Within TPSS, the (010) surface of InAl2Sb3 (Imm2) (20.0 Å film) is found to have a calculated E_g of 0.64 eV.
HgSbAs(11-20) (R3m) (3.9 Å film) was studied in DFT-PBEsol, where its calculated E_g equals 0.00 eV.
Within DFT-HSE06, Ti2NbPd8 (C2/m) is found to have a calculated E_g of 0.00 eV.
Pd7AlGe2(100) (I4/mmm) (6.0 Å film) was studied in DFT-HSE06, where its calculated E_g equals 0.00 eV.
Within HISS, SrCuPtGe2 (I-4m2) is found to have a calculated E_g of 0.00 eV.
Within DFT-HSE06, Hf2NbMoC4 (R3m) is found to have a calculated E_g of 0.00 eV.
K2TeSe3 (P21/c) was studied in DFT-r2SCAN, where its calculated E_g equals 2.10 eV.
RbNiBr3 (rubidium nickel tribromide) (P63/mmc) was studied in DFT-HSE06 (remark: not the ground state), where its calculated E_g equals 3.32 eV.
MnZn2N3 (Cmc21) was studied in DFT-PBEsol (remark: not the ground state), where its calculated E_g equals 0.00 eV.
BaGaBi (P3m1) was studied in MN15, where its calculated E_g equals 1.47 eV.
Sr2YSbO6(11-20) (R-3) (8.8 Å film) was studied in HISS, where its calculated E_g equals 4.70 eV.
PtAl3 (Pnma) was studied in v2-sregTM, where its calculated E_g equals 0.00 eV.
Within r²SCANh, Hf3ZrO8 (Pm) is found to have a calculated E_g of 4.62 eV.
SrAgBi(11-20) (R-3m) (7.5 Å film) was studied in DFT-HSE06, where its calculated E_g equals 0.00 eV.
LaPdIn2(001) (Cmcm) (18.7 Å film) was studied in mBEEF, where its calculated E_g equals 0.00 eV.
LiNbFeSn (F-43m) was studied in DFT-PBEsol, where its calculated E_g equals 0.64 eV.
Within vdW-DF-cx, Sr2IrN2 (I4/mmm) is found to have a calculated E_g of 0.00 eV.
A slab cut parallel to the (100) plane of HgTlCl (about 9 Å thick (on the ordered crystal's own axes), with F for the outermost Cl) was studied in DFT-r2SCAN, where its calculated E_g equals 1.89 eV.
Sc2Ag2C (R-3m) was studied in DFT-PBEsol, where its calculated E_g equals 0.00 eV.
The (001) surface of LiCaSb (Pnma) (8.2 Å film) was studied in DFT-HSE06, where its calculated E_g equals 1.37 eV.
TiNiAl5 (P4/mmm) was studied in PBEsol+DMFT, where its calculated E_g equals 0.00 eV.
Within DFT-HSE06, Mo2RuTe4(100) (P-1) (13.8 Å film) is found to have a calculated E_g of 0.64 eV.
CaMgLa4S6 (P2/m) was studied in DFT-HSE06, where its calculated E_g equals 0.00 eV.
Within DFT-HSE06, Ni3AgSn2Bi (Cm) is found to have a calculated E_g of 0.00 eV.